Calculations on TaVS5 (Pm) with DFT (PBE) yield an average distance from the S site to its first coordination shell of 2.341 angstrom. Calculations on orthorhombic SrHgPBr (Pmm2, No. 25) with MACE-MPA-0+D3(BJ) (machine-learned potential) yield an enthalpy of formation of -0.96 eV per atom. With r2SCAN+D3(BJ), we obtain for rock-salt InTe (remark: doubtful: it includes the strain energy of another functional's geometry) an E − E(P-6m2) of 49.70 meV per atom. Calculations on Cu3Mn4BiO12 (Im-3) with PBE+U yield a lattice constant a of 7.468 angstrom. With SevenNet-0 (machine-learned potential), we obtain for tetragonal ThIr2Si2 (P4/nmm, No. 129) (+3% biaxial strain in the (001) plane, other dimensions held) (remark: without LO-TO splitting) a highest phonon wavenumber at q = 0 (without LO–TO splitting) of 334 1/cm. With PET-OMat-S (machine-learned potential), we obtain for orthorhombic PbSiGe6 (Amm2, No. 38) (+0.8% uniaxial strain along [010]) a strain energy Es of 0.448 meV per atom and a uniaxial tensile stress (negative in compression) of 0.679 GPa. Calculations on rock-salt TiC (Fm-3m, No. 225) (at 2.5 GPa) with AM05 (remark: without LO-TO splitting) yield a highest phonon wavenumber at q = 0 (without LO–TO splitting) of 553 1/cm. Calculations on tetragonal Pb2SSe (P4/nmm, No. 129) with rVV10 yield a ρ of 7.541 g/cm3, a mean nearest-neighbour distance of 3.021 angstrom, a lattice constant a of 4.337 angstrom, a c lattice constant of 12.30 angstrom and a mean distance between the lead site and the 3 closest atoms of 3.049 angstrom.